Simulation summary

When Rb<sub>3</sub>AlO<sub>3</sub> (rubidium aluminum oxide) (C2/m, no. 12) is calculated with r2SCAN shifted to the HSE06 gap, the refractive index n at 34° from [100] (λ = 589 nm) is 1.67, the b-axis refractive index at 589 nm is 1.68 and the refractive index (589 nm, 48° from c) is 1.69.
When Sr<sub>6</sub>N<sub>3</sub>BrF<sub>2</sub> (P-3m1, no. 164) is calculated with r2SCAN, the effective mass of electrons in the (001) plane is 0.39 m_e and the electron effective mass along c is 0.50 m_e.